inward diffusive transport of fluorine at the stepped (321)-oriented Mo surface, most weakly bound F adatom at a coverage of 10.8 atoms/nm² (6 per cell), the rest remaining adsorbed, from its most stable surface site to its most stable subsurface site within 2.15 Å of the surface
functional: BEEF-vdW on rescaled rev-vdW-DF2 geometries
remark: not checked against measurements; a lower route may have been missed
overall barrier (without zero-point energy): 5.03 eV

Si0.5Ge0.5(100) with the buckled-dimer p(2×2) reconstruction, originally bare, with an adsorbed Cl density of 1.6 atoms nm⁻², A = 1.23 nm² per surface cell
functional: r²SCAN+rVV10
remark: from a provisional projection; one random arrangement of the alloy
mean ICOHP of the intact back bonds to Ge, Si before the modification (surface Si bonded to 1 Cl of the added atoms): -5.56 eV
mean ICOHP of the intact back bonds to Ge, Si after the modification (surface Si bonded to 1 Cl of the added atoms): -5.13 eV